Within LAK, Cr$_5$B$_3$ [I4/mcm] (r2SCAN structure) is found to have a ballistic-limit conductance per cross-sectional area, current crossing the (001) plane of 0.959 ×10¹⁵ S/m², a ballistic-limit conductance per cross-sectional area, current crossing the (100) plane of 0.880 ×10¹⁵ S/m², a ballistic-limit conductance per cross-sectional area, current crossing the (110) plane of 0.882 ×10¹⁵ S/m², a ballistic-limit conductance per cross-sectional area, current crossing the (101) plane of 0.919 ×10¹⁵ S/m² and a ballistic-limit conductance per cross-sectional area, current crossing the (111) plane of 0.910 ×10¹⁵ S/m².
Within CCSD(T)//ωB97X-D3(BJ), the reaction InH(OH$_2$)(g) → In(OH$_2$)(g) + H(g) (remark: not checked against measurements) is found to have a bond dissociation energy D_0 of 2.60 eV.
Within RPBE, asymmetric Σ3 (11 11 $\bar{1}$)/(115) tilt boundary about [1$\bar{1}$0] in face-centred cubic copper (remark: the same calculation in r2SCAN missed its lab check; may depend on the cell's size) is found to have a grain boundary energy of 0.400 J m-2.
Within r2SCAN meta-GGA, the Frank partial of vacancy type in BAs [F-43m] (Burgers vector 1/3⟨111⟩, line along ⟨110⟩, fault plane (111), lowest core structure found, dipole array with cores 14 Å apart) (remark: not checked against measurements) is found to have a θ$_{min}$ at the B core of 90 °, a widest bond angle at the boron core of 144 °, a lower bound of the signed atomic volume change (Voronoi, vs. bulk) at the boron core of -9.1 % and a max[(V$_{Voronoi}$ − V$_{bulk}$)/V$_{bulk}$] over atoms at the B core of 22.2 %.
An Al atom (bonded to O and 2 C, and to O of the surface) of intact adsorbed AlMe2(OiPr) on (101)-oriented α-cristobalite SiO$_2$ with surface concentrations of 2.4 × 10¹⁴ OSi(CH3)3/cm² and 2.4 × 10¹⁴ OH/cm² (coverage 0.61 per nm²) was studied in HSE06 ΔSCF on r²SCAN+rVV10 geometries (remark: its lab check passed, but had no case like this; one of several forms of this termination; its calibration, in a metal, may not carry over), where its Al 2p3/2 BE (vs. E$_{vac}$ of the adsorbate-free surface, one-point calibration to experiment) equals 77.48 eV.
Within r2SCAN meta-GGA, an O atom (bonded to 2 In and 2 Zn; to 2 In and 1 Zn without the defect; 3.14 Å from the defect) at an O vacancy holding one H (charge +1; as H on metal; the missing O was bonded to 1 In, 1 Ga and 1 Zn; nearest metals In at 1.9 Å, Ga at 2.3 Å, Zn at 2.4 Å, In at 2.8 Å and In at 3.4 Å) in amorphous InGaZnO4 (remark: not checked against measurements; a learned potential made the glass; without the cell's charged background, about 0.2 eV higher per unit of positive charge; with the core hole its sign may differ) is found to have a ΔE$_B$(O 1s, initial state) with respect to the pristine-film O average of -0.23 eV and a change in the atom's initial-state O 1s binding energy on introducing the defect of 0.23 eV.
the gas-phase dissociative ionization e⁻ + ZrCpH3 → ZrH3 + Cp⁺ + 2 e⁻ was studied in PBE0-D3(BJ)//ωB97X-D3(BJ) (remark: not checked against measurements), where its minimum energy thermochemically required for the reaction at 0 K equals 12.87 eV.
Si-doped, O-deficient polar orthorhombic Pca2_1 HfO$_2$ with Si on 6.25% of cation sites and uncompensated vacancies on 1.56% of O sites (stress-free, one quasi-random Hf30Si2O63 cell, single domain, axis 1 the long one and 3 along the polarization as counted from fluorite) was studied in DFT (PBEsol) (remark: not checked against measurements), where its piezoelectric strain constant d$_{33}$ equals -3.0 pm/V, its piezoelectric strain constant d$_{31}$ equals -4.4 pm/V, its piezoelectric strain constant d$_{32}$ equals -0.6 pm/V, its piezoelectric strain constant d$_{15}$ equals -6.6 pm/V, its piezoelectric strain constant d$_{24}$ equals 10.7 pm/V and its film piezoelectric modulus d33,f under substrate clamping, along c equals -4.45 pm/V.
Within harmonic transition-state theory on RPBE//rev-vdW-DF2, the elementary step SiH(CH$_3$)$_3$* → Si(CH$_3$)$_3$* + H* on F-covered Ir(111) with 11.6 preadsorbed F atoms per nm² (1.03 nm² cell) (remark: any barrier to entering the layer is left out; may be too fast, as any rise to the separated fragments isn't counted) is found to have a log10(reaction probability per collision from the gas) at 300 °C, site blocking by the layer ignored of -5.3.
Within TASK on r²SCAN geometries, crystalline InAs (F-43m) containing 6.25 Bi_As impurities per hundred As sites (1.1×10²¹ cm⁻³) (periodic array of neutral dopants, at the undoped r2SCAN+rVV10 lattice, no spin-orbit coupling) (remark: not checked against measurements) is found to have an impurity potential seen by electrons 1.19 eV from E$_C$ at a crystal momentum transfer of 1.03 Å⁻¹ (rms matrix element × V$_{cell}$) of 23 eV Å³.
nitrogen incorporated in place of oxygen in an amorphous In-Ga-O network (In-to-Ga ratio of 2 to 1) (at an O site originally bonded to Ga at 1.83 Å, In at 2.11 Å, In at 2.19 Å, Fermi level at the conduction band minimum, against ½N2 and ½O2) was studied in DD-PBE0 (remark: a learned potential made the glass; not checked against measurements, and a related check on crystals missed; one site in one model), where its energy of formation for charge state +1 equals 5.90 eV and its energy of formation for charge state -1 equals 3.95 eV.
A Cl atom occupying an O lattice site (Cl$_\text{O}$) in ceria (CeO$_2$) [Fm$\bar{3}$m] (with the pure elements as reservoirs) was studied in HSE06 hybrid DFT (remark: not checked against measurements), where its E$_{form}$ (E$_F$ at midgap) equals 2.05 eV, its equilibrium charge state for a mid-gap Fermi level equals 1 e and its E$_f$(q = +1, E$_F$ = E$_{VBM}$) equals 0.24 eV.